Within optB88-vdW//rev-vdW-DF2, CHCHCCHO* dissociation to CHCHCCO* + H* at the (10-15) surface of ruthenium (remark: not checked against measurements) is found to have a reaction energy (each species adsorbed separately) of 0.02 eV.
The reaction [C6H17N2Si]* + Mo(MeCp)(CO)2(NO) → [C6H17N2Si]Mo(MeCp)(CO)(NO)* + CO (Mo(MeCp)(CO)2(NO) = dicarbonyl(methylcyclopentadienyl)(nitrosyl)molybdenum) at a full inhibitor layer of bis(dimethylamino)dimethylsilane (bound by SiMe2(NMe2)2 → SiC6H17N2* + ½ H2; 2.0 per nm²) on clean (110) surface of molybdenum (in-plane cell area 1.54 nm²) was studied in rev-vdW-DF2//r²SCAN+rVV10 (remark: not checked against measurements), where its reaction energy (from the separated reactants to the adsorbed products) equals 1.14 eV.